layered hexagonal (held flat) AlN with Mg on 16.7% of the cation sites and Hf on 16.7% of the cation sites, clamped to the wurtzite phase's (0001) plane at -3% biaxial strain, one quasi-random Al32Mg8Hf8N48 cell by GGA-PBEsol (remark: not checked against measurements) => energy relative to the wurtzite film 447.2 meV per formula unit
layered hexagonal (held flat) ZnO with Cd on 25% of the cation sites, clamped to the wurtzite phase's (0001) plane at +2% biaxial strain, one quasi-random Zn36Cd12O48 cell by GGA-PBEsol (remark: not checked against measurements) => energy relative to the wurtzite film 143.1 meV per formula unit
layered hexagonal (held flat) AlN with Ca on 16.7% of the cation sites and Hf on 16.7% of the cation sites, clamped to the wurtzite phase's (0001) plane at +1% biaxial strain, one quasi-random Al32Ca8Hf8N48 cell by r²SCAN (remark: not checked against measurements) => energy relative to the wurtzite film 262.3 meV per formula unit
planar-constrained hexagonal h-AlN with 16.7% of the cations replaced by Zn and 16.7% by Si, in-plane lattice fixed to that of wurtzite (0001) at +3% biaxial strain, one Al32Zn8Si8N48 special quasirandom structure by r²SCAN+rVV10 (remark: not checked against measurements) => energy relative to the wurtzite film 320.6 meV per formula unit